Relaxed structures from a DFT study of Ge on As's site at the As core of the 30° Shockley partial in BAs (F-43m)

They can include metastable forms and reference structures, such as a clean host or a free molecule. Learned potentials proposed many of the starting structures, and made any amorphous part.

The defect in the dipole's cell (As287B288Ge, charge -2, net moment 1 μB), relaxed in r2SCAN:
576
Lattice="18.0959 -16.6167 0.8433 17.1672 16.6167 -0.6945 0 0 13.5337" pbc="T T T"
As 10.553 7.948 -0.266
B 12.528 8.635 -0.168
B 24.259 8.643 -0.209
B 14.577 3.104 -0.057
As 14.527 5.176 -0.114
As 20.398 5.179 -0.092
B 16.482 5.866 -0.091
B 22.336 5.878 -0.136
As 16.465 7.938 -0.103
As 22.319 7.94 -0.145
B 18.42 8.626 -0.098
As 12.545 10.719 -0.146
As 18.427 10.698 -0.075
B 14.522 11.398 -0.084
B 20.378 11.386 -0.094
As 18.509 2.413 -0.02
B 20.443 3.111 -0.046
As 14.57 13.473 -0.015
As 20.408 13.459 -0.039
B 16.543 14.167 0.01
As 10.891 -0.376 0.13
As 16.669 -0.352 0.087
B 12.797 0.327 0.078
B 18.596 0.341 0.066
B 10.934 -2.465 0.249
B 22.655 -2.407 0.224
As 24.71 -5.854 0.38
B 9.058 -5.298 0.404
As 9.042 -3.274 0.386
As 26.687 -3.017 0.422
As 7.093 -5.93 0.5
B 26.682 -5.13 0.472
B 5.182 -2.467 0.608
As 5.226 -0.362 0.749
B 28.707 -2.374 0.775
B 3.335 0.346 0.833
As 34.762 -0.355 0.975
B 32.849 0.352 1.021
As 3.547 2.43 1.009
B 5.556 3.11 1.085
As 28.852 -0.295 1.157
As 5.595 5.186 1.16
B 29.114 3.185 1.297
As 29.139 5.233 1.325
B 7.582 5.853 1.318
B 25.252 5.915 1.445
B 9.566 8.661 1.39
As 9.647 2.353 1.493
As 27.18 2.524 1.488
As 11.564 5.166 1.494
As 23.322 5.196 1.542
As 13.517 7.943 1.541
As 25.241 7.963 1.452
As 21.434 2.422 1.646
B 11.605 3.087 1.562
B 23.359 3.13 1.584
As 17.471 5.175 1.611
B 13.528 5.865 1.558
B 19.417 5.867 1.6
As 19.398 7.935 1.589
B 15.482 8.63 1.584
B 21.344 8.625 1.559
As 15.495 10.706 1.61
As 21.346 10.689 1.578
B 17.457 11.394 1.628
As 8.079 -0.561 1.697
B 21.532 0.35 1.729
As 15.576 2.411 1.66
B 17.519 3.105 1.659
As 17.499 13.468 1.689
B 19.456 14.163 1.68
B 17.748 -13.474 1.846
As 13.757 -0.359 1.796
As 19.601 -0.348 1.761
As 25.396 -0.293 1.753
B 9.899 0.301 1.803
B 15.684 0.339 1.767
As 15.79 -14.173 1.856
As 17.798 -11.403 1.908
B 19.761 -10.713 1.925
B 15.867 -7.944 1.946
As 15.85 -5.876 1.934
B 17.797 -5.185 1.923
As 11.909 -3.139 1.942
As 17.752 -3.114 1.873
B 13.838 -2.433 1.882
B 19.697 -2.421 1.87
B 13.915 -10.698 1.959
As 13.92 -8.635 1.977
As 19.779 -8.638 1.95
B 21.744 -7.95 1.993
As 21.737 -5.872 1.975
B 11.947 -5.208 1.987
B 23.7 -5.173 2.036
As 23.666 -3.093 1.966
B 25.619 -2.357 2.022
As 25.695 -8.664 2.139
B 10.028 -7.983 2.077
As 10.019 -5.936 2.082
B 8.078 -2.56 2.081
As 27.677 -5.856 2.208
B 6.121 -5.245 2.216
B 27.165 0.571 2.175
As 6.136 -3.189 2.252
B 29.663 -5.193 2.377
B 6.344 0.303 2.424
As 29.705 -3.113 2.452
B 31.708 -2.441 2.528
As 2.374 -0.358 2.504
B 0.457 0.347 2.552
As 31.899 -0.355 2.698
B 30.024 0.349 2.778
As 6.557 2.374 2.77
As 30.08 2.452 2.929
B 28.169 5.924 3.038
B 8.579 3.024 3.088
B 26.207 3.289 3.14
As 8.578 5.132 3.055
As 26.207 5.293 3.134
As 10.554 7.949 3.118
B 10.554 5.851 3.15
B 22.343 5.877 3.246
As 22.323 7.94 3.237
B 12.527 8.637 3.217
B 24.268 8.633 3.173
As 12.543 10.723 3.241
As 12.622 2.397 3.302
As 24.325 2.46 3.279
B 14.573 3.101 3.328
B 20.45 3.109 3.336
As 14.525 5.175 3.27
As 20.403 5.179 3.291
B 16.481 5.866 3.293
As 16.465 7.938 3.28
B 18.421 8.628 3.284
As 18.431 10.7 3.307
B 14.519 11.4 3.304
B 20.384 11.39 3.288
As 20.421 13.464 3.341
B 18.614 0.342 3.447
B 24.36 0.369 3.392
As 18.515 2.414 3.363
As 14.564 13.476 3.375
B 16.538 14.167 3.4
As 18.701 -14.178 3.526
As 10.829 -0.382 3.526
As 16.681 -0.351 3.467
As 22.476 -0.336 3.46
B 12.755 0.326 3.471
B 14.847 -13.464 3.575
B 20.679 -13.48 3.551
As 14.881 -11.396 3.63
As 20.734 -11.407 3.618
B 16.831 -10.707 3.61
As 16.843 -8.636 3.633
B 18.797 -7.947 3.638
As 18.784 -5.875 3.624
B 14.869 -5.188 3.625
B 20.739 -5.185 3.646
As 14.825 -3.119 3.578
As 20.694 -3.113 3.589
B 10.927 -2.455 3.635
B 16.762 -2.423 3.552
B 22.64 -2.406 3.611
B 22.712 -10.725 3.681
As 11.005 -8.649 3.747
As 22.733 -8.642 3.702
B 12.945 -7.948 3.68
As 12.929 -5.885 3.67
B 24.707 -7.953 3.797
As 24.712 -5.856 3.763
B 9.04 -5.243 3.786
As 9.016 -3.184 3.776
As 26.701 -3.032 3.8
As 7.095 -5.926 3.883
B 26.688 -5.138 3.852
B 5.206 -2.468 3.991
B 27.227 0.566 3.998
B 28.734 -2.392 4.137
As 5.329 -0.379 4.111
B 3.399 0.338 4.184
As 34.745 -0.355 4.384
As 28.983 -0.318 4.417
B 32.824 0.351 4.434
As 3.56 2.424 4.383
B 5.564 3.098 4.458
As 5.6 5.18 4.537
B 29.133 3.193 4.647
As 27.212 2.515 4.718
As 29.146 5.237 4.697
B 7.585 5.85 4.7
B 9.565 8.661 4.775
As 9.627 2.351 4.877
B 11.595 3.08 4.947
As 11.56 5.162 4.879
As 23.319 5.199 4.934
B 13.526 5.862 4.941
B 25.25 5.92 4.857
As 13.517 7.941 4.923
As 25.24 7.968 4.856
B 21.343 8.625 4.941
As 25.523 -0.279 5.013
As 15.577 2.411 5.042
As 21.43 2.423 5.039
B 17.52 3.105 5.041
B 23.353 3.132 4.975
As 17.471 5.175 4.993
B 19.417 5.867 4.982
As 19.397 7.935 4.971
B 15.483 8.628 4.967
As 15.498 10.703 4.992
As 21.344 10.688 4.963
B 17.461 11.393 5.01
B 15.686 0.339 5.142
B 21.513 0.35 5.138
As 17.506 13.467 5.069
B 19.465 14.164 5.059
As 15.784 -14.174 5.247
B 17.746 -13.475 5.236
As 13.76 -0.359 5.17
As 19.59 -0.348 5.164
B 9.812 0.3 5.194
As 17.796 -11.403 5.293
B 13.918 -10.694 5.338
B 19.761 -10.712 5.31
As 19.78 -8.637 5.334
B 15.867 -7.943 5.329
As 15.85 -5.875 5.318
B 17.796 -5.184 5.307
As 11.911 -3.137 5.323
As 17.75 -3.114 5.258
As 23.68 -3.081 5.344
B 13.839 -2.432 5.263
B 19.693 -2.421 5.257
As 13.921 -8.633 5.359
B 21.746 -7.947 5.377
As 21.741 -5.868 5.358
B 11.947 -5.206 5.368
B 23.707 -5.166 5.417
B 25.644 -2.344 5.385
As 25.695 -8.666 5.522
B 10.026 -7.976 5.455
As 10.016 -5.927 5.454
B 8.056 -2.553 5.516
As 27.674 -5.854 5.595
B 6.119 -5.248 5.603
As 6.127 -3.195 5.648
B 29.657 -5.188 5.767
As 29.692 -3.102 5.847
As 8.064 -0.551 5.763
B 6.259 0.323 5.849
B 31.689 -2.434 5.92
As 2.412 -0.359 5.868
B 0.493 0.347 5.919
As 31.802 -0.342 6.112
B 29.853 0.383 6.199
As 6.538 2.383 6.163
As 30.031 2.465 6.318
As 8.575 5.131 6.441
B 28.176 5.91 6.417
B 8.573 3.023 6.478
B 26.268 3.119 6.512
As 26.242 5.202 6.509
B 10.553 5.849 6.534
As 10.553 7.947 6.5
B 22.337 5.88 6.631
As 22.32 7.943 6.622
B 12.528 8.635 6.599
B 24.26 8.647 6.558
As 12.546 10.718 6.62
B 24.511 0.382 6.74
As 12.625 2.397 6.685
As 18.509 2.414 6.747
As 24.347 2.442 6.654
B 14.575 3.102 6.71
B 20.443 3.111 6.721
As 14.526 5.175 6.654
As 20.399 5.18 6.675
B 16.482 5.866 6.676
As 16.465 7.938 6.663
B 18.421 8.627 6.668
As 18.429 10.699 6.692
B 14.522 11.398 6.683
B 20.381 11.388 6.674
As 20.413 13.461 6.729
As 22.558 -0.336 6.82
B 12.784 0.326 6.849
B 18.594 0.341 6.833
As 14.571 13.473 6.751
B 16.545 14.167 6.776
As 18.713 -14.179 6.905
B 20.689 -13.483 6.93
B 16.756 -2.424 6.936
As 10.871 -0.379 6.906
As 16.666 -0.352 6.854
B 14.825 -13.471 6.962
As 14.872 -11.399 7.014
As 20.738 -11.409 6.999
B 16.827 -10.709 6.994
As 16.841 -8.637 7.017
B 18.797 -7.946 7.021
As 18.786 -5.873 7.007
B 14.865 -5.189 7.009
B 20.742 -5.182 7.028
As 14.819 -3.119 6.963
As 20.701 -3.108 6.97
B 10.93 -2.462 7.018
B 22.654 -2.407 6.99
B 22.716 -10.73 7.062
As 11 -8.652 7.128
As 22.735 -8.645 7.084
B 12.942 -7.951 7.063
As 12.924 -5.886 7.054
As 24.71 -5.855 7.146
B 24.708 -7.953 7.18
B 9.053 -5.28 7.173
B 26.682 -5.131 7.238
As 9.037 -3.249 7.165
As 26.687 -3.018 7.189
As 7.093 -5.924 7.269
B 5.19 -2.466 7.382
B 28.707 -2.374 7.542
As 5.258 -0.367 7.53
B 3.356 0.344 7.592
As 34.767 -0.355 7.739
B 32.853 0.352 7.786
As 3.551 2.428 7.775
As 28.851 -0.295 7.923
B 5.559 3.101 7.854
As 5.598 5.182 7.925
B 29.114 3.185 8.063
As 29.139 5.233 8.09
B 7.583 5.851 8.086
B 25.252 5.916 8.211
As 25.241 7.964 8.218
B 9.566 8.66 8.157
As 9.64 2.354 8.266
As 27.18 2.524 8.254
B 11.602 3.084 8.332
As 11.562 5.164 8.263
As 23.322 5.197 8.309
B 13.527 5.864 8.325
As 13.516 7.943 8.308
B 21.343 8.625 8.326
As 21.345 10.688 8.347
As 15.575 2.41 8.428
As 21.434 2.422 8.413
B 17.519 3.104 8.426
B 23.359 3.13 8.35
As 17.47 5.175 8.377
B 19.416 5.867 8.367
As 19.397 7.935 8.356
B 15.482 8.63 8.351
As 15.495 10.706 8.376
B 17.458 11.394 8.394
B 19.457 14.163 8.448
As 19.601 -0.348 8.528
As 25.396 -0.294 8.52
B 15.68 0.338 8.534
B 21.532 0.35 8.496
As 17.5 13.469 8.456
As 15.791 -14.173 8.621
B 17.75 -13.475 8.612
As 17.752 -3.114 8.639
B 19.696 -2.42 8.637
As 13.751 -0.359 8.566
B 9.876 0.305 8.587
As 17.799 -11.403 8.674
B 13.915 -10.697 8.725
B 19.762 -10.714 8.692
As 13.92 -8.635 8.743
As 19.78 -8.639 8.717
B 15.866 -7.944 8.712
As 15.85 -5.876 8.7
As 21.737 -5.872 8.741
B 17.797 -5.184 8.689
As 11.906 -3.137 8.713
As 23.666 -3.093 8.732
B 13.835 -2.432 8.65
As 8.066 -0.559 8.718
B 10.027 -7.98 8.841
B 21.745 -7.95 8.759
As 10.016 -5.932 8.849
B 11.946 -5.206 8.755
B 23.7 -5.173 8.803
B 25.619 -2.357 8.789
As 25.695 -8.665 8.906
B 8.068 -2.563 8.878
B 27.165 0.571 8.941
As 27.677 -5.856 8.975
B 6.119 -5.245 8.989
As 6.13 -3.191 9.033
B 29.664 -5.193 9.144
As 29.705 -3.113 9.218
B 6.318 0.314 9.241
B 31.708 -2.44 9.294
As 2.38 -0.359 9.267
B 0.461 0.347 9.314
As 31.901 -0.355 9.463
B 30.025 0.349 9.543
As 6.553 2.381 9.549
As 30.08 2.453 9.695
As 8.578 5.133 9.825
B 28.17 5.923 9.803
B 8.58 3.026 9.865
B 26.207 3.289 9.906
As 26.207 5.293 9.9
B 10.554 5.852 9.918
As 10.553 7.95 9.885
B 24.267 8.63 9.941
As 24.325 2.46 10.046
As 14.525 5.174 10.037
B 22.343 5.876 10.013
As 16.465 7.938 10.046
As 22.322 7.938 10.005
B 12.527 8.638 9.984
As 12.543 10.723 10.007
As 12.62 2.396 10.072
As 18.514 2.413 10.129
B 14.572 3.101 10.095
B 20.45 3.108 10.103
As 20.403 5.178 10.058
B 16.48 5.865 10.059
B 18.42 8.627 10.051
As 18.429 10.699 10.075
B 14.519 11.4 10.071
B 20.381 11.389 10.057
As 14.564 13.476 10.142
As 20.417 13.463 10.112
As 16.682 -0.351 10.233
As 22.476 -0.336 10.226
B 12.754 0.324 10.244
B 18.614 0.342 10.212
B 24.36 0.369 10.158
B 16.538 14.168 10.166
As 18.703 -14.178 10.292
B 14.848 -13.465 10.341
B 20.68 -13.481 10.317
As 14.825 -3.12 10.344
B 16.762 -2.423 10.318
As 10.823 -0.38 10.319
As 14.881 -11.396 10.396
As 20.735 -11.408 10.384
B 16.831 -10.707 10.376
B 22.712 -10.726 10.447
As 16.843 -8.636 10.399
B 12.945 -7.948 10.446
B 18.797 -7.947 10.404
As 12.929 -5.886 10.436
As 18.784 -5.875 10.391
B 14.869 -5.189 10.391
B 20.739 -5.185 10.412
As 20.694 -3.113 10.355
B 10.92 -2.456 10.407
B 22.641 -2.407 10.377
As 11.005 -8.65 10.511
As 22.733 -8.642 10.467
As 24.712 -5.856 10.529
B 24.708 -7.954 10.563
B 9.042 -5.254 10.558
B 26.688 -5.138 10.619
As 9.013 -3.201 10.567
As 26.701 -3.032 10.566
As 7.093 -5.931 10.654
B 5.199 -2.466 10.769
B 27.227 0.566 10.765
B 28.735 -2.391 10.904
As 5.298 -0.372 10.909
B 3.38 0.34 10.96
As 34.746 -0.355 11.149
As 28.984 -0.318 11.183
B 32.824 0.35 11.198
As 3.555 2.425 11.153
B 5.559 3.107 11.23
As 5.598 5.185 11.305
B 29.133 3.193 11.413
As 27.212 2.515 11.484
As 29.146 5.237 11.463
B 7.583 5.852 11.469
B 9.565 8.661 11.542
As 11.562 5.165 11.646
B 25.25 5.918 11.624
As 25.24 7.965 11.623
As 9.633 2.349 11.651
B 11.595 3.088 11.714
B 23.353 3.132 11.742
As 23.319 5.198 11.701
B 13.527 5.865 11.709
B 19.416 5.865 11.749
As 13.517 7.942 11.691
As 19.395 7.931 11.738
B 15.483 8.629 11.734
B 21.339 8.62 11.709
As 21.338 10.68 11.73
As 25.523 -0.279 11.78
As 15.578 2.411 11.809
As 21.43 2.422 11.805
B 17.52 3.104 11.808
As 17.47 5.174 11.76
As 15.497 10.703 11.759
B 17.459 11.393 11.777
As 17.502 13.466 11.837
B 19.459 14.164 11.828
As 13.768 -0.36 11.935
As 19.59 -0.349 11.93
B 15.691 0.339 11.908
B 21.513 0.349 11.904
As 15.784 -14.174 12.013
B 17.746 -13.475 12.002
As 17.75 -3.114 12.025
B 13.841 -2.433 12.029
B 19.693 -2.421 12.024
B 9.802 0.301 11.986
As 17.796 -11.403 12.059
B 13.918 -10.694 12.105
B 19.76 -10.712 12.077
As 13.922 -8.633 12.126
As 19.78 -8.637 12.101
B 15.867 -7.943 12.096
B 21.746 -7.948 12.143
As 15.85 -5.876 12.084
As 21.741 -5.868 12.124
B 11.949 -5.209 12.134
B 17.796 -5.185 12.073
As 11.912 -3.14 12.089
As 23.68 -3.081 12.11
B 10.029 -7.985 12.221
As 10.02 -5.94 12.22
B 23.707 -5.166 12.184
B 25.644 -2.344 12.152
As 25.695 -8.665 12.29
B 8.049 -2.576 12.298
As 27.674 -5.854 12.362
B 6.108 -5.257 12.371
As 6.126 -3.209 12.417
B 29.657 -5.187 12.533
As 29.692 -3.102 12.614
Ge 8.031 -0.559 12.594
As 2.395 -0.358 12.64
B 6.22 0.338 12.631
B 31.689 -2.433 12.686
B 0.483 0.348 12.689
As 31.803 -0.341 12.878
As 6.524 2.385 12.933
B 29.854 0.383 12.966
As 30.031 2.465 13.085
B 8.568 3.024 13.243
As 8.574 5.131 13.209
B 28.177 5.907 13.185
B 26.268 3.118 13.279
As 26.242 5.201 13.276
B 10.552 5.851 13.301
As 12.628 2.399 13.449
As 24.347 2.442 13.421
B 24.511 0.382 13.507
As 22.558 -0.337 13.587
As 18.71 -14.178 13.673
B 14.825 -13.471 13.729
B 20.685 -13.481 13.698
As 14.821 -3.12 13.729
As 20.701 -3.108 13.736
B 16.758 -2.424 13.703
As 14.872 -11.399 13.781
As 20.737 -11.408 13.766
B 16.827 -10.709 13.761
B 22.714 -10.727 13.83
As 16.841 -8.637 13.783
B 12.943 -7.953 13.83
B 18.797 -7.947 13.788
As 12.926 -5.888 13.82
As 18.786 -5.874 13.774
B 14.866 -5.19 13.776
B 20.742 -5.182 13.795
As 11.001 -8.656 13.896
As 22.734 -8.643 13.851
B 24.707 -7.952 13.947
